DFT results

With DFT-PBE, we obtain for Hf3Fe3PbGe2 (P-62m, No. 189) (remark: doubtful: it includes the strain energy of another functional's geometry) an energy of mixing ΔE_mix (reference states: HfFeGe and HfFePb, both in space group P-62m) of 25.93 meV atom⁻¹.